| compound | system | theory | remark | thermochemical threshold energy at 0 K [eV] |
|---|---|---|---|---|
| gas-phase ion-pair formation e⁻ + GeH3(NEtMe) → GeH3⁻ + NEtMe⁺ (rearranged) + e⁻ | - | PBE0-D3(BJ)//ωB97X-D3(BJ) | not checked against measurements | 6.53 |
| MoCl$_{2}$⁻ + O dissociation channel of electron attachment to an isolated MoOCl$_{2}$ molecule | - | B2GP-PLYP-D3(BJ)//ωB97X-D3(BJ) | not checked against measurements | 4.53 |
| the gas-phase ion-pair formation e⁻ + La(OH) → La⁺ + OH⁻ + e⁻ | - | CCSD(T)//ωB97X-D3(BJ) | not checked against measurements; an atom's spin-orbit lowering may be too small | 9.33 |
| gas-phase dissociative ionization e⁻ + Mo(PhEt)(CO)2 → Mo(PhEt)(CO)⁺ + CO + 2 e⁻ | PhEt: ethylbenzene | r2SCAN-D4//ωB97X-D3(BJ) | not checked against measurements | 8.64 |
| the gas-phase dissociative ionization e⁻ + InH2(NHMe) → InH2 + NHMe⁺ (rearranged) + 2 e⁻ | - | PBE0-D3(BJ)//ωB97X-D3(BJ) | not checked against measurements | 8.91 |
| gas-phase dissociative electron attachment e⁻ + TaCl4(NHMe) → TaCl4 + NHMe⁻ | - | r2SCAN-D4//ωB97X-D3(BJ) | not checked against measurements | 3.11 |
| gas-phase reaction e + NbF$_{4}$(NCO) → NbF$_{3}$(NCO) + F⁺ + 2e | - | ωB97M-V//ωB97X-D3(BJ) | not checked against measurements | 22.55 |
| gas-phase ion-pair formation e⁻ + MgHEt → MgEt⁺ + H⁻ + e⁻ | - | CCSD(T)//ωB97X-D3(BJ) | not checked against measurements | 8.62 |
| reaction AuBr(g) + e⁻ → Au⁺(g) + Br⁻(g) + e⁻ | - | r2SCAN-D4//ωB97X-D3(BJ) | not checked against measurements | 9.01 |
| the gas-phase dissociative electron attachment e⁻ + AsH2(OSiMe3) → AsH(OSiMe3) + H⁻ | - | CCSD(T)//ωB97X-D3(BJ) | not checked against measurements | 2.21 |
| gas-phase ion-pair formation e⁻ + MoCpF2 → MoCpF⁺ + F⁻ + e⁻ | - | ωB97M-V//ωB97X-D3(BJ) | not checked against measurements; a ground state's spin is unsure | 8.17 |
| the gas-phase dissociative ionization e⁻ + Si2H5Cl → SiH3SiHCl⁺ + H + 2 e⁻ | parent molecule: chlorodisilane | r2SCAN-D4//ωB97X-D3(BJ) | not checked against measurements | 11.11 |
| the gas-phase dissociative electron attachment e⁻ + c-C4H2F4 → C4HF4 (SMILES FC1(F)[C]=CC1(F)F) + H⁻ | parent molecule: 3,3,4,4-tetrafluorocyclobutene | B2GP-PLYP-D3(BJ)//ωB97X-D3(BJ) | not checked against measurements | 4.44 |
| e + TiCl$_{2}$I → Cl + TiClI+ + 2e (dissociative ionization, gas phase) | - | ωB97M-V//ωB97X-D3(BJ) | not checked against measurements | 12.38 |
| electron-induced heterolytic cleavage TaOF$_{2}$ → TaF$_{2}$⁺ + O⁻ in the gas phase | - | B2GP-PLYP-D3(BJ)//ωB97X-D3(BJ) | not checked against measurements | 14.81 |
| gas-phase dissociative ionization e⁻ + CHF2CHF → CHF=CHF + F⁺ + 2 e⁻ | parent molecule: 1,2,2-trifluoroethyl radical | r2SCAN-D4//ωB97X-D3(BJ) | not checked against measurements | 20.15 |
| process InCl$_{2}$(NSi$_{2}$H$_{6}$)(g) + e⁻ → InCl$_{2}$(g) + NSi$_{2}$H$_{6}$⁺(g, rearranged) + 2e⁻ | - | CCSD(T)//ωB97X-D3(BJ) | not checked against measurements | 9.12 |
| gas-phase ion-pair formation e⁻ + GaMe2(nPr) → GaMe(nPr)⁺ + CH3⁻ + e⁻ | - | B2GP-PLYP-D3(BJ)//ωB97X-D3(BJ) | not checked against measurements | 8.93 |
| dissociative electron attachment to gas-phase Ca(allyl) yielding allyl⁻ and Ca | - | PBE0-D3(BJ)//ωB97X-D3(BJ) | not checked against measurements | 1.23 |
| Pd⁻ + OAc channel in DEA to Pd(OAc) in the gas phase | - | r2SCAN-D4//ωB97X-D3(BJ) | not checked against measurements | 2.23 |
| e + GaH$_{2}$Br → Br + GaH$_{2}$+ + 2e (dissociative ionization, gas phase) | - | r2SCAN-D4//ωB97X-D3(BJ) | not checked against measurements | 11.14 |
| gas-phase dissociative ionization e⁻ + RhCp(C2Me2) → Rh(C2Me2)⁺ + Cp + 2 e⁻ | C2Me2: 2-butyne | r2SCAN-D4//ωB97X-D3(BJ) | not checked against measurements; a ground state's spin is unsure | 11.00 |
| the gas-phase dissociative electron attachment e⁻ + SnMeCl → SnMe + Cl⁻ | - | CCSD(T)//ωB97X-D3(BJ) | not checked against measurements | 0.44 |
| the gas-phase dissociative electron attachment e⁻ + Rh(acac)(CO) → Rh(CO) + acac⁻ | acac: acetylacetonato | B2GP-PLYP-D3(BJ)//ωB97X-D3(BJ) | not checked against measurements | 0.69 |